one N atom replacing one O atom in a-InGaZnO4 cooled at a rate of 3 K ps⁻¹, at an O site originally bonded to Ga at 1.82 Å, Zn at 1.91 Å, In at 2.07 Å by DD-PBE0 (remark: a learned potential made the glass; not checked against measurements, and a related check on crystals missed; one site in one model) → reaction energy for filling the oxygen vacancy with ½N2 (charge state 0 → -1, Fermi level at the CBM, negative if favorable) -0.11 eV, reaction energy for filling the oxygen vacancy with ½N2 (charge state +2 → -1, Fermi level at the CBM, negative if favorable) -2.55 eV